Relaxed structures from a DFT study of these cases:
- a Se vacancy with added 2 H near the interface of amorphous Al2O3 on monolayer WSe2
- a Se vacancy near the interface of amorphous Al2O3 on monolayer WSe2

They can include metastable forms and reference structures, such as a clean host or a free molecule. Learned potentials proposed many of the starting structures, and made any amorphous part.

A periodic cell (Al64H10O100Se31W16, charge -2, net moment 2 μB), relaxed in r2SCAN+rVV10:
221
Lattice="13.1978 0 0 0 11.4296 0 0 0 19.3007" pbc="T T T"
Se 10.21 0.758 1.339
Se 0.336 0.723 1.533
Se 3.592 0.75 1.544
Se 6.879 0.764 1.472
Se 5.237 3.612 1.536
Se 8.538 3.631 1.493
Se 3.587 6.454 1.536
Se 6.897 6.459 1.526
Se 1.945 9.316 1.548
Se 5.241 9.325 1.524
Se 8.544 9.309 1.46
Se 11.856 9.313 1.484
Se 1.941 3.613 1.552
Se 11.844 3.654 1.563
Se 0.279 6.464 1.56
Se 10.191 6.482 1.569
W 10.178 2.591 3.094
W 8.602 11.26 3.061
W 11.792 11.254 3.09
W 0.284 2.643 3.202
W 3.594 2.656 3.213
W 6.918 2.652 3.168
W 1.938 5.516 3.217
W 5.248 5.516 3.203
W 8.545 5.504 3.201
W 11.832 5.521 3.236
W 0.275 8.377 3.203
W 3.603 8.355 3.198
W 6.91 8.382 3.169
W 10.193 8.412 3.17
W 1.952 11.22 3.216
W 5.267 11.236 3.187
H 10.114 0.727 3.913
Se 0.215 0.731 4.826
Se 7.004 0.744 4.811
Se 8.596 3.535 4.836
Se 11.774 3.53 4.845
Se 5.265 9.326 4.847
Se 8.574 9.415 4.797
Se 11.799 9.418 4.833
Se 3.616 0.75 4.878
Se 1.927 3.6 4.878
Se 5.276 3.597 4.859
Se 0.277 6.47 4.891
Se 3.599 6.455 4.875
Se 6.908 6.482 4.857
Se 10.176 6.51 4.859
Se 1.945 9.301 4.859
H 10.433 0.967 5.835
H 1.51 8.236 7.132
H 1.72 11.354 7.224
Al 10.55 0.518 7.32
H 9.613 6.273 7.394
H 7.541 8.606 7.625
O 9.769 10.3 7.712
O 12.284 0.618 7.81
O 7.039 9.423 7.784
O 1.429 2.15 7.934
O 9.541 5.492 7.949
O 1.528 10.643 7.854
O 1.423 7.747 7.968
O 6.949 6.141 8.149
O 4.319 7.532 8.084
O 9.212 1.129 8.274
O 7.164 3.409 8.323
O 12.1 6.14 8.322
O 12.234 9.077 8.278
O 6.708 0.501 8.363
O 4.354 1.958 8.406
O 11.825 3.395 8.366
Al 8.149 10.954 8.39
Al 12.979 2.175 8.48
O 4.474 4.747 8.52
Al 5.413 8.966 8.47
O 4.308 10.332 8.608
Al 5.466 3.308 8.698
Al 12.944 7.52 8.692
Al 13.04 10.655 8.7
Al 11.033 4.853 8.822
Al 8.033 4.979 8.807
Al 5.443 6.33 8.885
Al 5.134 0.442 9
Al 2.818 7.385 8.996
Al 10.684 9.606 9.036
Al 2.672 2.028 9.071
Al 8.376 2.357 9.103
Al 2.534 10.321 9.37
O 9.406 3.746 9.531
O 2.351 5.902 9.796
O 6.002 8.039 9.821
O 9.965 8.319 9.922
O 11.599 10.878 9.9
O 2.807 0.515 10.041
O 0.87 10.095 10.069
O 8.471 10.511 10.124
Al 3.642 4.664 10.15
O 3.005 8.689 10.205
O 0.022 1.759 10.264
O 2.533 3.234 10.401
O 5.394 3.377 10.525
O 0.146 7.474 10.47
O 4.972 5.921 10.639
O 5.2 0.636 10.749
O 7.848 1.778 10.661
O 7.68 5.049 10.664
O 10.739 5.548 10.658
Al 1.065 6.029 11.083
Al 8.67 8.995 11.121
Al 12.031 0.694 11.161
Al 9.324 4.465 11.223
O 0.138 4.497 11.262
Al 10.829 7.306 11.29
Al 8.666 0.318 11.449
Al 0.053 9.279 11.414
Al 6.25 1.838 11.536
Al 0.96 2.835 11.49
Al 5.849 7.707 11.502
Al 6.097 4.76 11.569
Al 3.619 0.619 11.678
O 10.334 0.951 11.709
O 11.586 8.849 11.883
O 9.181 7.467 11.956
Al 3.08 8.682 11.99
O 7.014 8.95 12.022
O 10.521 3.5 12.162
Al 11.801 4.751 12.176
O 12.754 10.87 12.321
O 2.123 6.225 12.43
O 3.709 10.366 12.411
O 9.177 10.104 12.521
O 7.171 0.45 12.571
O 1.984 1 12.581
O 6.695 3.312 12.65
O 6.529 6.383 12.627
O 4.476 7.817 12.634
O 1.408 8.883 12.563
O 12.662 1.889 12.693
O 11.755 6.483 12.682
O 4.404 1.908 12.808
O 1.887 3.475 13.045
O 4.607 4.788 13.025
O 8.835 5.136 13.131
Al 8.196 6.771 13.144
Al 10.93 10.024 13.14
Al 10.695 1.956 13.241
Al 0.43 0.54 13.504
Al 7.51 9.685 13.595
Al 2.726 5.138 13.677
O 8.829 2.235 13.796
O 12.304 4.308 13.828
Al 5.097 6.49 13.794
Al 2.843 1.98 13.901
Al 5.297 3.231 13.912
Al 8.045 3.799 13.896
O 10.903 0.106 14.104
Al 4.055 10.399 14.14
Al 7.62 1.023 14.158
Al 11.897 7.124 14.296
Al 1.284 9.016 14.298
Al 0.574 3.572 14.351
O 8.005 8.051 14.354
O 11.052 8.726 14.454
O 5.684 9.986 14.631
O 0.613 10.591 14.749
O 3.655 6.226 14.815
O 8.041 10.89 14.812
O 3.45 0.481 14.884
O 6.245 1.831 14.938
O 1.073 1.906 14.876
O 6.644 4.34 14.861
O 2.984 9.131 14.862
O 11.078 2.361 15.003
O 3.77 3.225 14.952
O 1.505 4.942 15.003
O 0.31 7.696 14.956
Al 11.313 4.104 15.33
O 5.942 6.983 15.445
O 11.199 5.989 15.475
Al 10.759 0.701 15.776
O 9.495 4.224 15.904
Al 7.668 7.67 16.094
O 12.906 3.661 16.23
Al 10.672 8.987 16.19
Al 4.49 6.463 16.328
O 9.051 1.241 16.409
Al 5.877 10.178 16.405
O 12.377 0.588 16.571
Al 6.721 4.737 16.562
O 9.512 7.745 16.57
O 10.041 10.525 16.605
Al 0.319 10.63 16.573
Al 8.347 10.948 16.567
Al 3.338 0.55 16.657
Al 6.196 1.798 16.712
Al 0.437 1.924 16.677
Al 3.729 3.508 16.708
Al 0.996 4.856 16.681
Al 9.76 5.971 16.665
Al 3.141 8.998 16.678
Al 0.305 7.858 16.783
O 7.286 9.245 16.832
O 7.869 6.014 16.878
O 12.271 9.118 16.929
Al 9.072 2.865 17.004
O 4.941 4.831 16.984
O 1.461 9.217 17.029
O 4.186 10.416 16.984
O 6.702 0.182 17.09
O 1.638 0.543 17.099
O 4.447 1.909 17.168
O 7.258 3.146 17.256
O 2.116 3.632 17.304
O 3.847 7.628 17.359
O 0.522 6.311 17.453
O 10.63 5.477 18.108
O 10.373 2.894 18.162
H 11.51 5.849 18.239
H 10.562 3.851 18.349
O 12.956 2.271 18.391
H 11.958 2.449 18.354
H 0.168 2.93 18.969

A periodic cell (Al64H10O100Se31W16, charge -4), relaxed in r2SCAN+rVV10:
221
Lattice="13.1978 0 0 0 11.4296 0 0 0 19.3007" pbc="T T T"
Se 10.427 0.625 1.333
Se 8.737 9.142 1.433
Se 0.607 0.607 1.5
Se 7.167 0.641 1.529
Se 2.169 3.514 1.539
Se 5.446 3.497 1.519
Se 8.732 3.549 1.481
Se 3.808 6.345 1.549
Se 7.109 6.339 1.547
Se 5.462 9.211 1.539
Se 12.06 9.246 1.546
Se 3.837 0.633 1.551
Se 12.017 3.483 1.633
Se 0.488 6.34 1.569
Se 10.432 6.359 1.628
Se 2.156 9.194 1.571
W 10.224 2.42 3.109
W 8.929 11 3.082
W 12.072 11.298 3.106
W 0.576 2.477 3.195
W 3.815 2.554 3.213
W 7.134 2.621 3.177
W 2.155 5.409 3.228
W 5.455 5.381 3.213
W 8.76 5.377 3.222
W 0.491 8.242 3.218
W 3.825 8.241 3.212
W 7.126 8.262 3.187
W 10.338 8.294 3.185
W 2.182 11.113 3.223
W 5.499 11.119 3.195
W 12.072 5.387 3.263
H 10.397 0.581 3.899
Se 7.293 0.627 4.762
Se 11.965 3.336 4.795
Se 12 9.362 4.797
Se 0.483 0.634 4.884
Se 3.859 0.643 4.88
Se 8.781 3.438 4.902
Se 2.156 3.493 4.885
Se 5.477 3.48 4.885
Se 0.497 6.345 4.92
Se 3.821 6.34 4.885
Se 7.114 6.354 4.868
Se 10.406 6.385 4.873
Se 2.156 9.185 4.868
Se 5.476 9.219 4.859
Se 8.777 9.246 4.882
H 10.392 0.971 5.813
H 1.488 8.129 7.073
H 1.697 11.21 7.082
Al 10.523 0.557 7.296
H 9.557 6.259 7.333
H 7.494 8.891 7.274
O 9.734 10.35 7.726
O 12.255 0.653 7.816
O 7 9.568 7.764
O 1.506 10.658 7.854
O 1.377 2.246 7.961
O 9.49 5.532 7.961
O 1.384 7.754 7.967
O 4.278 7.588 8.082
O 6.897 6.161 8.152
O 9.209 1.179 8.293
O 7.101 3.456 8.33
O 12.199 9.104 8.284
O 6.722 0.653 8.441
O 4.31 2.009 8.415
O 11.756 3.419 8.411
O 12.06 6.161 8.368
Al 5.396 9.015 8.43
Al 8.128 11.032 8.387
Al 12.929 2.217 8.478
O 4.41 4.81 8.527
O 4.308 10.394 8.616
Al 5.405 3.374 8.679
Al 12.908 7.547 8.686
Al 13.014 10.684 8.682
Al 10.969 4.883 8.829
Al 7.985 5.009 8.808
Al 5.398 6.38 8.872
Al 5.12 0.511 9.009
Al 2.781 7.422 8.995
Al 10.652 9.64 9.028
Al 2.628 2.077 9.072
Al 8.281 2.365 9.092
Al 2.513 10.369 9.353
O 9.326 3.77 9.535
O 2.329 5.948 9.829
O 5.979 8.102 9.794
O 9.919 8.37 9.928
O 11.576 10.897 9.905
O 2.77 0.56 10.04
O 0.844 10.145 10.064
O 8.408 10.564 10.126
Al 3.623 4.699 10.176
O 2.971 8.739 10.193
O 13.173 1.799 10.275
O 2.491 3.276 10.415
O 5.317 3.456 10.523
O 0.114 7.523 10.469
O 4.949 5.996 10.641
O 7.809 1.838 10.698
O 7.629 5.098 10.674
O 10.667 5.578 10.668
O 5.16 0.698 10.76
Al 1.017 6.071 11.083
Al 8.6 9.037 11.102
Al 11.991 0.722 11.154
Al 9.253 4.476 11.227
O 0.08 4.542 11.257
Al 10.762 7.346 11.288
Al 0.004 9.327 11.4
Al 8.614 0.361 11.455
Al 0.912 2.888 11.474
Al 5.783 7.725 11.466
Al 6.21 1.887 11.568
Al 6.064 4.801 11.583
Al 3.575 0.669 11.677
O 10.293 0.975 11.703
O 9.114 7.514 11.946
O 11.542 8.884 11.894
Al 3.03 8.749 11.975
O 6.943 8.983 12.006
O 10.469 3.532 12.164
Al 11.738 4.792 12.165
O 12.717 10.912 12.313
O 3.667 10.414 12.408
O 2.04 6.25 12.453
O 9.115 10.136 12.513
O 7.12 0.472 12.589
O 1.945 1.023 12.589
O 6.462 6.423 12.632
O 4.41 7.859 12.611
O 1.361 8.924 12.556
O 12.613 1.927 12.71
O 6.643 3.358 12.663
O 11.682 6.52 12.682
O 4.357 1.948 12.813
O 1.829 3.501 13.035
O 4.537 4.833 13.019
O 8.779 5.186 13.139
Al 8.128 6.813 13.129
Al 10.858 10.047 13.144
Al 10.64 1.983 13.227
Al 0.389 0.572 13.504
Al 7.431 9.734 13.572
Al 2.66 5.159 13.68
O 8.778 2.268 13.761
O 12.251 4.353 13.821
Al 5.014 6.54 13.779
Al 2.797 2.014 13.901
Al 5.266 3.279 13.914
Al 8.088 3.869 14.035
O 10.838 0.128 14.103
Al 3.989 10.434 14.142
Al 7.586 1.061 14.177
Al 0.508 3.582 14.336
Al 11.813 7.148 14.3
O 7.928 8.094 14.335
Al 1.218 9.033 14.294
O 10.965 8.748 14.459
O 5.617 10.02 14.626
O 0.555 10.613 14.739
O 3.572 6.269 14.802
O 7.978 10.906 14.808
O 3.402 0.516 14.888
O 1.033 1.933 14.874
O 6.2 1.864 14.946
O 3.722 3.262 14.943
O 6.574 4.374 14.874
O 0.226 7.72 14.95
O 2.92 9.162 14.859
O 11.011 2.391 14.983
O 1.45 4.938 15.006
Al 11.253 4.122 15.311
O 5.843 7.047 15.42
O 11.083 5.991 15.456
Al 10.705 0.74 15.773
O 9.323 4.215 15.763
Al 7.568 7.714 16.063
O 12.822 3.686 16.222
Al 10.596 9.022 16.201
O 8.947 1.273 16.34
Al 4.405 6.503 16.314
Al 5.808 10.207 16.403
O 12.334 0.633 16.54
Al 6.619 4.758 16.577
Al 9.623 6 16.606
O 9.424 7.777 16.554
O 9.977 10.57 16.612
Al 0.259 10.667 16.566
Al 8.277 10.973 16.563
Al 3.282 0.573 16.663
Al 6.13 1.822 16.719
Al 0.432 1.973 16.701
Al 3.645 3.519 16.698
Al 0.919 4.858 16.68
Al 3.07 9.03 16.683
O 7.756 6.056 16.817
Al 0.241 7.882 16.791
O 7.215 9.276 16.823
O 12.202 9.142 16.917
Al 8.983 2.888 16.973
O 4.839 4.863 16.974
O 1.39 9.249 17.013
O 4.122 10.441 16.979
O 6.633 0.206 17.086
O 1.589 0.55 17.087
O 4.383 1.936 17.162
O 2.001 3.549 17.244
O 7.182 3.179 17.263
O 0.576 6.349 17.42
O 3.79 7.668 17.355
O 10.363 2.841 18.017
O 10.377 5.38 18.028
H 11.918 2.356 18.338
H 10.524 3.783 18.286
O 12.917 2.23 18.393
H 10.424 5.89 18.85
H 0.041 2.846 19.074

A periodic cell (Al64H10O100Se31W16, charge -4), relaxed in r2SCAN+rVV10:
221
Lattice="13.1978 0 0 0 11.4296 0 0 0 19.3007" pbc="T T T"
Se 3.205 3.45 1.38
Se 8.09 0.566 1.458
Se 11.388 0.55 1.542
Se 6.477 9.13 1.526
Se 9.802 9.114 1.518
Se 13.099 9.072 1.487
Se 3.151 9.157 1.544
Se 1.495 0.635 1.622
Se 4.812 0.603 1.551
Se 6.487 3.395 1.627
Se 9.8 3.439 1.59
Se 1.532 6.248 1.646
Se 8.145 6.24 1.57
Se 11.443 6.236 1.638
Se 4.787 6.252 1.579
Se 13.083 3.369 1.78
W 8.228 2.391 3.23
W 4.679 2.551 3.238
W 6.476 5.351 3.236
W 1.516 8.23 3.248
W 4.799 8.2 3.197
W 8.161 8.17 3.184
W 11.477 8.194 3.221
W 13.001 10.944 3.167
W 3.18 11.047 3.212
W 6.504 11.061 3.178
W 9.708 11.076 3.171
W 11.31 2.366 3.301
W 1.78 2.621 3.288
W 3.186 5.15 3.27
W 9.76 5.286 3.285
W 13.067 5.32 3.325
H 12.288 0.944 4.099
H 10.613 0.768 4.232
Se 1.472 0.578 4.82
Se 6.494 3.389 4.841
Se 6.492 9.131 4.787
Se 9.809 9.183 4.848
Se 8.115 0.512 4.925
Se 4.838 0.582 4.866
Se 13.07 3.327 4.922
Se 1.56 6.293 4.931
Se 4.811 6.284 4.881
Se 8.114 6.304 4.899
Se 11.407 6.3 4.933
Se 3.189 9.168 4.891
Se 13.036 9.183 4.946
Se 9.776 3.371 5.022
Se 3.26 3.438 5.153
H 6.839 9.449 6.834
H 1.599 11.016 6.936
H 1.22 7.38 6.99
H 9.274 6.227 7.302
O 12.173 0.677 7.654
O 6.699 9.711 7.779
O 9.521 10.443 7.774
O 1.358 10.604 7.795
O 1.208 2.382 7.944
O 1.117 7.625 7.941
O 9.24 5.518 7.953
Al 10.469 0.558 8.105
O 6.648 6.195 8.141
O 4.027 7.667 8.123
O 8.952 1.282 8.306
O 6.792 3.521 8.348
O 11.947 9.049 8.316
O 4.072 2.055 8.44
Al 12.776 2.272 8.411
O 11.396 3.257 8.403
Al 7.868 11.089 8.361
O 6.543 0.838 8.506
O 4.114 4.907 8.521
O 11.845 6.03 8.451
Al 5.15 9.079 8.481
Al 12.859 10.627 8.491
Al 5.099 3.472 8.665
Al 12.664 7.456 8.687
O 4.093 10.476 8.674
Al 10.665 4.786 8.828
Al 7.719 5.036 8.807
Al 5.15 6.434 8.85
Al 4.918 0.593 9.032
Al 2.518 7.437 9.01
Al 10.382 9.549 8.991
Al 2.4 2.128 9.097
Al 7.875 2.353 9.11
Al 2.283 10.416 9.346
O 9.021 3.764 9.535
O 11.178 11.118 9.643
O 5.793 8.171 9.804
O 2.108 5.987 9.913
O 9.577 8.352 9.892
O 0.53 10.201 9.99
O 2.496 0.601 10.052
O 8.093 10.608 10.112
O 12.947 1.845 10.225
Al 3.397 4.734 10.213
O 2.677 8.792 10.186
O 2.231 3.315 10.442
O 4.968 3.578 10.511
O 13.095 7.55 10.458
O 4.72 6.094 10.637
O 7.356 5.126 10.677
O 10.37 5.589 10.671
O 4.911 0.748 10.786
O 7.536 1.869 10.77
Al 11.759 0.795 11.116
Al 0.766 6.096 11.117
Al 8.259 9.062 11.076
Al 8.968 4.476 11.224
O 13.007 4.576 11.254
Al 10.439 7.356 11.273
Al 12.962 9.321 11.35
Al 8.345 0.369 11.483
Al 0.662 2.933 11.466
Al 5.504 7.724 11.456
Al 5.793 4.839 11.58
Al 3.308 0.708 11.684
O 10.046 0.985 11.652
Al 5.972 1.842 11.695
O 11.251 8.94 11.759
O 8.811 7.555 11.944
Al 2.77 8.791 11.974
O 6.635 9.011 12.02
O 10.219 3.549 12.133
Al 11.462 4.831 12.155
O 12.452 10.936 12.216
O 3.406 10.448 12.407
O 1.72 6.298 12.525
O 1.093 8.966 12.534
O 8.839 10.161 12.465
O 1.68 1.054 12.585
O 4.13 7.881 12.609
O 6.874 0.479 12.674
O 12.344 1.939 12.657
O 6.349 3.394 12.662
O 6.185 6.439 12.652
O 11.394 6.572 12.665
O 4.096 1.97 12.831
O 1.55 3.535 13.049
O 4.241 4.868 13.022
O 8.513 5.201 13.12
Al 7.851 6.827 13.134
Al 10.569 10.064 13.084
Al 10.369 2.013 13.181
Al 0.114 0.585 13.466
Al 7.094 9.749 13.585
O 8.515 2.307 13.682
Al 2.376 5.188 13.711
O 11.975 4.389 13.814
Al 4.732 6.566 13.79
Al 2.514 2.04 13.916
Al 4.985 3.312 13.929
Al 7.798 3.889 14.007
O 10.565 0.142 14.054
Al 3.711 10.456 14.147
Al 7.42 1.073 14.289
Al 11.528 7.161 14.301
O 7.64 8.102 14.338
Al 0.939 9.038 14.28
Al 0.229 3.616 14.352
O 10.686 8.777 14.413
O 5.335 10.024 14.636
O 0.262 10.623 14.69
O 3.294 6.296 14.819
O 2.639 9.179 14.845
O 7.719 10.85 14.813
O 3.124 0.535 14.888
O 5.955 1.885 14.943
O 0.745 1.952 14.856
O 10.734 2.409 14.937
O 6.296 4.405 14.869
O 13.137 7.733 14.939
O 3.444 3.282 14.962
O 1.172 4.955 15.043
Al 10.962 4.138 15.303
O 5.563 7.062 15.441
O 10.796 6.011 15.46
Al 10.433 0.765 15.724
O 9.039 4.226 15.738
O 8.569 1.293 16.139
Al 7.292 7.721 16.066
O 12.523 3.693 16.221
Al 10.308 9.067 16.168
Al 4.125 6.512 16.334
Al 5.521 10.204 16.419
O 12.054 0.649 16.49
O 9.16 7.803 16.549
Al 13.173 10.683 16.529
Al 6.337 4.777 16.578
Al 9.354 6.019 16.64
O 9.702 10.629 16.611
Al 7.983 10.95 16.564
Al 2.998 0.578 16.664
Al 5.839 1.826 16.712
Al 0.158 1.986 16.698
Al 3.353 3.524 16.731
Al 0.615 4.862 16.711
Al 2.781 9.036 16.677
O 7.488 6.067 16.821
Al 13.143 7.897 16.79
O 6.937 9.28 16.835
Al 8.659 2.876 16.888
O 11.912 9.17 16.882
O 4.556 4.87 16.978
O 1.099 9.259 16.979
O 3.836 10.445 16.972
O 6.353 0.21 17.086
O 1.301 0.544 17.051
O 4.098 1.935 17.16
O 6.892 3.186 17.245
O 1.691 3.527 17.242
O 0.237 6.358 17.427
O 3.492 7.677 17.36
O 10.021 2.669 17.919
O 10.059 5.301 18.044
H 10.221 3.558 18.287
H 11.677 2.163 18.392
O 12.665 2.167 18.397
H 10.413 5.787 18.799
H 12.972 2.733 19.155

A periodic cell (Al64H10O100Se31W16, charge -3, net moment 1 μB), relaxed in r2SCAN+rVV10:
221
Lattice="13.1978 0 0 0 11.4296 0 0 0 19.3007" pbc="T T T"
Se 2.862 3.418 1.527
Se 12.738 9.038 1.539
Se 4.46 0.542 1.581
Se 7.742 0.547 1.553
Se 11.047 0.523 1.573
Se 1.155 0.57 1.636
Se 6.132 3.375 1.634
Se 4.47 6.215 1.596
Se 7.805 6.208 1.62
Se 2.797 9.095 1.581
Se 6.125 9.094 1.573
Se 9.438 9.068 1.567
Se 9.426 3.382 1.654
Se 1.158 6.206 1.674
Se 11.089 6.214 1.708
Se 12.72 3.365 1.792
W 4.462 8.135 3.231
W 7.788 8.138 3.241
W 12.661 10.927 3.206
W 2.828 10.999 3.242
W 6.118 11.014 3.234
W 9.384 11.018 3.216
W 11.008 2.334 3.336
W 7.798 2.406 3.29
W 1.349 2.525 3.317
W 4.422 2.464 3.275
W 2.856 5.232 3.3
W 9.412 5.242 3.333
W 6.129 5.299 3.278
W 1.156 8.16 3.28
W 11.109 8.174 3.276
W 12.72 5.278 3.375
H 11.904 0.879 4.182
H 10.267 0.712 4.277
Se 1.128 0.52 4.859
Se 4.469 0.524 4.92
Se 7.77 0.485 4.938
Se 6.122 3.374 4.929
Se 4.489 6.253 4.935
Se 7.768 6.261 4.945
Se 2.836 9.105 4.912
Se 6.105 9.09 4.865
Se 9.439 9.143 4.911
Se 9.426 3.317 5.035
Se 12.724 3.29 4.978
Se 1.205 6.252 4.971
Se 11.054 6.27 4.979
Se 12.693 9.155 4.978
Se 2.9 3.41 5.066
H 1.631 11.004 6.927
H 1.271 7.396 6.992
H 9.422 6.254 7.3
H 7.348 8.854 7.436
O 12.258 0.688 7.647
O 6.857 9.609 7.798
O 9.618 10.449 7.762
O 1.415 10.594 7.788
O 1.294 2.404 7.919
O 9.342 5.537 7.936
O 1.192 7.651 7.939
Al 10.554 0.569 8.091
O 6.746 6.244 8.135
O 4.105 7.638 8.094
O 9.026 1.294 8.248
O 6.923 3.538 8.321
O 12.02 9.061 8.345
Al 7.953 11.084 8.332
O 6.58 0.743 8.409
O 4.165 2.058 8.399
Al 12.864 2.281 8.404
O 11.481 3.265 8.389
O 11.942 6.041 8.42
Al 5.228 9.058 8.443
O 4.246 4.873 8.522
Al 12.928 10.642 8.509
O 4.168 10.448 8.614
Al 5.231 3.438 8.661
Al 12.745 7.47 8.695
Al 10.769 4.801 8.826
Al 7.82 5.08 8.798
Al 5.237 6.429 8.858
Al 4.977 0.567 8.985
Al 2.6 7.436 8.994
Al 10.458 9.574 9.017
Al 2.494 2.134 9.063
Al 8.053 2.422 9.091
Al 2.36 10.406 9.324
O 9.149 3.804 9.534
O 11.259 11.146 9.639
O 5.828 8.149 9.792
O 2.205 5.974 9.88
O 9.643 8.345 9.868
O 2.589 0.597 10.005
O 0.617 10.211 9.993
O 8.227 10.623 10.088
O 13.046 1.846 10.208
Al 3.495 4.726 10.199
O 2.761 8.789 10.168
O 2.35 3.303 10.428
O 5.133 3.521 10.511
O 13.195 7.546 10.454
O 4.81 6.053 10.636
O 4.986 0.749 10.734
O 7.619 1.885 10.695
O 7.463 5.149 10.662
O 10.48 5.604 10.662
Al 11.845 0.817 11.113
Al 0.871 6.089 11.101
Al 8.371 9.082 11.075
Al 9.073 4.513 11.234
O 13.114 4.568 11.24
Al 10.54 7.363 11.263
Al 13.054 9.322 11.342
Al 8.427 0.399 11.443
Al 0.769 2.916 11.464
Al 5.604 7.744 11.456
Al 3.398 0.715 11.648
O 10.125 1.016 11.635
Al 6.022 1.922 11.584
Al 5.904 4.849 11.581
O 11.333 8.956 11.71
O 8.922 7.573 11.947
Al 2.86 8.793 11.957
O 6.741 9.03 11.994
O 10.308 3.569 12.145
Al 11.575 4.834 12.149
O 12.523 10.938 12.216
O 3.487 10.459 12.381
O 1.76 1.082 12.543
O 1.84 6.301 12.498
O 1.184 8.969 12.523
O 8.932 10.187 12.462
O 6.934 0.515 12.581
O 12.435 1.947 12.636
O 6.29 6.461 12.637
O 11.51 6.582 12.648
O 4.228 7.893 12.595
O 6.466 3.405 12.651
O 4.186 1.988 12.791
O 1.655 3.549 13.037
O 4.357 4.877 13.008
O 8.61 5.222 13.12
Al 7.953 6.851 13.131
Al 10.681 10.089 13.059
Al 10.458 2.016 13.185
Al 0.201 0.597 13.457
Al 7.212 9.77 13.566
O 8.604 2.307 13.717
Al 2.485 5.197 13.698
O 12.088 4.401 13.807
Al 4.836 6.581 13.778
Al 2.616 2.055 13.881
Al 5.09 3.326 13.908
O 10.669 0.167 14.033
Al 7.918 3.906 14.025
Al 3.811 10.471 14.118
Al 7.421 1.101 14.171
Al 0.341 3.632 14.346
Al 11.648 7.162 14.285
O 7.742 8.138 14.321
Al 1.045 9.049 14.268
O 10.811 8.783 14.374
O 5.441 10.053 14.603
O 0.367 10.634 14.676
O 0.838 1.96 14.836
O 3.402 6.305 14.806
O 2.746 9.194 14.828
O 7.8 10.935 14.777
O 3.219 0.554 14.855
O 6.028 1.906 14.927
O 10.84 2.423 14.934
O 3.543 3.298 14.934
O 6.404 4.417 14.862
O 0.057 7.736 14.927
O 1.282 4.971 15.032
Al 11.076 4.149 15.295
O 5.667 7.089 15.418
O 10.913 6.02 15.453
Al 10.525 0.767 15.713
O 9.151 4.245 15.746
Al 7.394 7.748 16.049
Al 10.421 9.059 16.126
O 12.64 3.703 16.217
O 8.758 1.305 16.27
Al 4.235 6.534 16.319
Al 5.631 10.239 16.387
O 12.148 0.647 16.476
O 9.259 7.813 16.508
Al 0.075 10.687 16.512
Al 8.099 11 16.53
Al 3.099 0.604 16.631
Al 6.447 4.792 16.569
Al 9.452 6.037 16.615
O 9.803 10.606 16.551
Al 5.949 1.854 16.7
Al 0.237 1.982 16.676
Al 3.462 3.55 16.697
Al 0.732 4.879 16.703
Al 2.891 9.058 16.658
O 7.584 6.092 16.805
Al 0.057 7.904 16.773
O 7.047 9.315 16.803
Al 8.801 2.907 16.936
O 12.018 9.17 16.861
O 3.943 10.473 16.945
O 1.402 0.564 17.036
O 4.667 4.89 16.967
O 1.207 9.272 16.97
O 6.459 0.24 17.065
O 4.202 1.961 17.141
O 7.01 3.206 17.245
O 1.819 3.57 17.252
O 3.606 7.701 17.348
O 0.351 6.372 17.426
O 10.181 2.83 17.975
O 10.132 5.398 18.067
H 11.734 2.28 18.329
H 10.336 3.755 18.288
O 12.728 2.159 18.379
H 10.408 5.926 18.827
H 13.044 2.732 19.111
